Simulation summary

According to transition-state theory on optB88-vdW//r2SCAN+rVV10, the reaction Mo(cht)(CO)3 → Mo(cht)(CO)2* + CO* (and then CO leaves to the gas; Mo(cht)(CO)3 = tricarbonyl(cycloheptatriene)molybdenum) at a full inhibitor layer of pyridine (bound by pyridine → C5H4N* + ½ H2; 4.5 per nm²), less one molecule per cell, on TiN (100), bare (1.78 nm² surface unit cell, gas-phase pressure of 10 Pa) (remark: not checked against measurements; a spectator ligand has slipped on or left its metal; an unconfirmed saddle; its electronic state is in doubt; with estimated vibrations) has an Arrhenius parameter E_a for the rate constant from the adsorbed state at 250 °C of 1.75 eV and a log10 of the first-order rate constant for reaction of the adsorbed species, in s⁻¹, at 250 °C of -6.0.

According to transition-state theory on optB88-vdW//r2SCAN+rVV10, the reaction CCTBA → Co2(CO)5(C6H10)* + CO (CCTBA = dicobalt hexacarbonyl tert-butylacetylene) at a full inhibitor layer of (dimethylamino)trimethylsilane (bound by SiMe3(NMe2) + H* → SiC3H9* + C2H7N; 2.8 per nm²) on amorphous SiO2 with 4.1 OH per nm² (1.45 nm² cell, gas at 10 Pa) (remark: not checked against measurements; from a constrained structure, not a true saddle; one patch of a glass that a learned potential made; the slab has a lower form; with estimated vibrations) has an Arrhenius parameter E_a for the rate constant from the adsorbed state at 250 °C of 4.06 eV, a log10 of the first-order rate constant for reaction of the adsorbed species, in s⁻¹, at 250 °C of -24.5 and a base-10 logarithm of the reactive sticking coefficient, 250 °C of -35.7.

At the transition-state theory on optB88-vdW//r2SCAN+rVV10 level, the reaction Mo(CO)6 → Mo(CO)5* + CO* at a full inhibitor layer of butanethiol (bound by BuSH → C4H9S* + ½ H2; 5.9 per nm²) on bare Mo(110) slab (1.54 nm² surface unit cell, gas-phase pressure of 10 Pa) (remark: not checked against measurements; a higher saddle may lie on the way; from a constrained structure, not a true saddle; the inhibitors move aside, over an unknown barrier; the top is only an upper limit; the top may be a constrained point on the way into the layer; with estimated vibrations) shows an Arrhenius parameter E_a for the rate constant from the adsorbed state at 250 °C of 2.36 eV, a log10 of the first-order rate constant for reaction of the adsorbed species, in s⁻¹, at 250 °C of -12.4 and a base-10 logarithm of the reactive sticking coefficient, 250 °C of -25.1.

According to transition-state theory on rev-vdW-DF2//r2SCAN+rVV10, the reaction butanal → C4H7O* + H* (by C-H scission, on the surface's metal atoms) on bare cubic TaN(100), distorted (1.54 nm² cell, gas at 10 Pa) (remark: this method missed its lab check on sticking probabilities; a bond of the adsorbed molecule is much longer than in the gas; a lower path may exist; a structure isn't fully relaxed; its electronic state is in doubt; the ideal slab's distortion is peculiar to this cell; with estimated vibrations) has an Arrhenius parameter E_a for the rate constant from the adsorbed state at 250 °C of 0.97 eV and a log10 of the first-order rate constant for reaction of the adsorbed species, in s⁻¹, at 250 °C of 5.0.

At the transition-state theory on rev-vdW-DF2//r2SCAN+rVV10 level, the reaction Mo(NtBu)2(NMe2)2 → Mo(NtBu)2(NMe2)* + NMe2* (Mo(NtBu)2(NMe2)2 = bis(tert-butylimido)bis(dimethylamido)molybdenum) at a full inhibitor layer of butanethiol (bound by BuSH → C4H9S* + ½ H2; 6.1 per nm²), less one molecule per cell, on bare W(110) slab (1.48 nm² surface unit cell, gas-phase pressure of 10 Pa) (remark: not checked against measurements; a surface atom is drawn up, over an unknown barrier; from a constrained structure, not a true saddle; the reference layer relaxed to a lower form; with estimated vibrations) shows an Arrhenius parameter E_a for the rate constant from the adsorbed state at 250 °C of 6.69 eV, a log10 of the first-order rate constant for reaction of the adsorbed species, in s⁻¹, at 250 °C of -55.2 and a base-10 logarithm of the reactive sticking coefficient, 250 °C of -69.5.

According to transition-state theory on HSE06-D3(BJ)//r2SCAN+rVV10, the reaction HfCl4 → HfCl3* + Cl* at a full inhibitor layer of 1,2,4-triazole (bound by triazole + OH* → C2H2N3* + H2O; 4.2 per nm²), less one molecule per cell, on amorphous HfO2 surface with an OH density of 6.7 nm⁻² (1.19 nm² surface unit cell, gas-phase pressure of 10 Pa) (remark: not checked against measurements; an unconfirmed saddle; one patch of a glass that a learned potential made; with estimated vibrations) has an Arrhenius parameter E_a for the rate constant from the adsorbed state at 250 °C of 1.07 eV, a log10 of the first-order rate constant for reaction of the adsorbed species, in s⁻¹, at 250 °C of 2.5, a log10(k_rev/s⁻¹) at 250 °C of 2.0 and a log10 of the gross forward rate per site in s⁻¹ at 250 °C, not corrected for the reverse reaction of 2.4.

According to transition-state theory on optB88-vdW//r2SCAN+rVV10, the reaction HfCl4 → HfCl3* + Cl* at a full inhibitor layer of aniline (bound by aniline → C6H6N* + ½ H2; 3.7 per nm²) on bare Cu(110) slab (1.08 nm² surface unit cell, gas-phase pressure of 10 Pa) (remark: not checked against measurements; from a constrained structure, not a true saddle; the inhibitors move aside, over an unknown barrier; with estimated vibrations) has an Arrhenius parameter E_a for the rate constant from the adsorbed state at 250 °C of 1.01 eV, a log10 of the first-order rate constant for reaction of the adsorbed species, in s⁻¹, at 250 °C of 3.4, a log10(k_rev/s⁻¹) at 250 °C of 4.1 and a log10 of the gross forward rate per site in s⁻¹ at 250 °C, not corrected for the reverse reaction of -4.0.

At the transition-state theory on rev-vdW-DF2//r2SCAN+rVV10 level, the reaction [C6H8]H* + RuO4 → [C6H8]ORuO2(OH)* at a full inhibitor layer of 1-hexyne (bound by BuCCH → C6H9* + ½ H2; 6.3 per nm²) on bare Ru(0001) slab (1.57 nm² surface unit cell, gas-phase pressure of 10 Pa) (remark: not checked against measurements; an unconfirmed saddle; the adsorbed precursor is ionized, so this holds only at about one per cell; with estimated vibrations) shows an Arrhenius parameter E_a for the rate constant from the adsorbed state at 250 °C of 1.11 eV and a log10 of the first-order rate constant for reaction of the adsorbed species, in s⁻¹, at 250 °C of 0.1.